Calculated properties

SnBi₂S₂Te₂ [R3m] by r2SCAN-L (remark: doubtful: it includes the strain energy of another functional's geometry) -> E_form -0.3 eV atom⁻¹
CdRh₂Zn [Fm-3m] by GGA-PBEsol -> E_form -0.2 eV atom⁻¹
SnGe₅S₂Te₄ [Cm] by DFT-LDA (remark: doubtful: it includes the strain energy of another functional's geometry) -> E_form -0.2 eV atom⁻¹
V₃GaC₂ [P6₃/mmc] by rVV10 -> E_form -0.5 eV atom⁻¹